DFT results

Compound  System  Functional  Remark  lg(k_rev/s⁻¹) at 300 °C, site-normalised, unit coverages
the reaction TiCpNCl3* → TiCpCl3* + N* on N/Ti-terminated TiN(100)  -  harmonic transition-state theory on optB88-vdW//rev-vdW-DF2  the same calculation in rev-vdW-DF2 missed its lab check on barriers; an adsorbed state has a lower form, perhaps behind a barrier; no saddle was found on the path  10.1
the reaction NiCl2* + H* → NiCl* + HCl* on Ni/Si-terminated NiSi(111) precovered with 2.6 H per nm²  1.16 nm² cell  harmonic transition-state theory on optB88-vdW//rev-vdW-DF2  the same calculation in rev-vdW-DF2 missed its lab check on clean surfaces' barriers; the layer rearranges into a higher form than its reference, and a lower one may exist; the barrier may be too low, as DFT didn't follow the whole path  10.7
reaction of adsorbed Ni(CH2CHCH2) with adsorbed H to give adsorbed Ni and adsorbed CH3CHCH2 on the Al-terminated (100) surface of NiAl  -  harmonic transition-state theory on rev-vdW-DF2  this method missed its lab check on barriers  4.3
*CH3CH2I → *CH2CH2I + *H on Mo(110) predosed with iodine to 5.3 atoms nm⁻²  1.12 nm² surface supercell  harmonic transition-state theory on optB88-vdW//rev-vdW-DF2  the same calculation in rev-vdW-DF2 missed its lab check on clean surfaces' barriers; the layer rearranges into a higher form than its reference, and a lower one may exist; the barrier may be too high, as the path starts above the reactants' lowest state; the saddle is mainly another motion than the bond's breaking; further bonds break past the saddle  12.7